Mg on the Al sublattice at the Σ5 (310)[001] symmetric tilt GB of Cu3Au-type Al₃Sc, substituting on the most compressed Al site, one solute atom per 1.06 nm² | r²SCAN (remark: not checked against measurements) | E_seg relative to a substitutional site in bulk Al₃Sc (negative if bound): 0.33 eV